SrO2 in C2/c (-0.75% biaxial strain in the (001) plane) was studied in PET-OMat-S (machine-learned potential), where its E$_{strain}$ equals 0.672 meV per atom and its average in-plane normal stress (+ tensile, − compressive) equals -0.916 GPa.
Ac1 Na1 Se2 Sr2 Te2 in P2/m, no. 10 (uniaxially strained by +2% along [010]) was studied in PET-OMat-S (machine-learned potential), where its E$_{strain}$ equals 2.319 meV per atom and its axial stress under uniaxial loading (tensile positive) equals 1.076 GPa.
Within PBEsol+SOC, rock-salt SnTe in Fm-3m (+2% biaxial strain in the (111) plane, other dimensions held) is found to have an E$_{strain}$ of 7.696 meV per atom and an average in-plane normal stress (+ tensile, − compressive) of 1.904 GPa.
Within PET-MAD-S 1.6 (machine-learned potential), Au2 Rh1 Sc1 in P4/mmm, no. 123 (uniaxially strained by +3% along [110]) is found to have an E$_{strain}$ of 3.871 meV per atom and an axial stress under uniaxial loading (tensile positive) of 2.477 GPa.
β-cristobalite silicon dioxide in I$\bar{4}$2d, no. 122 ((110)-plane biaxial strain: +3%) was studied in non-SCC DFTB (tight binding), where its E$_{strain}$ equals 7.946 meV per atom and its average in-plane normal stress (+ tensile, − compressive) equals 2.928 GPa.
Within DFT (r2SCAN), Al4 As2 N1 P1 in P$\bar{4}$2m, no. 111 ((001)-plane biaxial strain: +1%) is found to have an E$_{strain}$ of 1.775 meV per atom and an average in-plane normal stress (+ tensile, − compressive) of 1.526 GPa.
Ge3 Hf3 N8 in R$\bar{3}$m, no. 166 (+3% equibiaxial strain in (11$\bar{2}$0), other strain components zero) was studied in SevenNet-0 (machine-learned potential), where its E$_{strain}$ equals 32.08 meV per atom and its average in-plane normal stress (+ tensile, − compressive) equals 13.39 GPa.
Cu1 La1 Mg1 P2 in P3m1, no. 156 ((11$\bar{2}$0)-plane biaxial strain: -1.6%) was studied in DFT (r2SCAN), where its E$_{strain}$ equals 5.588 meV per atom and its average in-plane normal stress (+ tensile, − compressive) equals -2.769 GPa.
Sb2 Se5 Sn1 in P1, no. 1 (-2.4% equibiaxial strain in (001), other strain components zero) was studied in SCAN+rVV10, where its E$_{strain}$ equals 4.093 meV per atom and its average in-plane normal stress (+ tensile, − compressive) equals -0.842 GPa.
Ba1 Ga1 in R$\bar{3}$m, no. 166 (uniaxially strained by -3% along [11$\bar{2}$0]) was studied in HISS, where its E$_{strain}$ equals 6.383 meV per atom and its axial stress under uniaxial loading (tensile positive) equals -1.988 GPa.
Within DFT (r2SCAN), MgCdPt2In2 in P-4m2 (+2% biaxial strain in the (001) plane, other dimensions held) (remark: doubtful) is found to have an E$_{strain}$ of 10.52 meV per atom.
Ga3AlN4 in I-42m (+1.2% biaxial strain in the (001) plane) was studied in GFN1-xTB (tight binding), where its E$_{strain}$ equals 1.679 meV per atom and its average in-plane normal stress (+ tensile, − compressive) equals 1.740 GPa.